First-principles data

According to PET-OMat-S (machine-learned potential), a neutral La vacancy in LaAl2C2 (P-3m1) (30-atom cell, from the pure elements) has a defect formation enthalpy ΔH_f of 2.55 eV.